crystal	symmetry	system	functional	remark	energy of adsorption per fluorine atom from 1/2 F₂, negative when bound, neglecting zero-point vibrations [eV]
NiSi	Pnma	free-standing 1.28 nm thick (100) film, 20 atomic layers, both faces Si-terminated and cut 0.87 Å above the next Ni layer, with 5.4 F atoms/nm² adsorbed in an ordered layer on the top face	PBEsol on rescaled r2SCAN geometries	not checked against measurements	-4.19